{"compound": "WMoS4", "space_group": "Pmma", "system": "at 4 GPa", "method": "PBE+D3(BJ)", "distance from S to its farthest first-shell neighbor [Å]": 2.394, "relative volume change [%]": -5.794}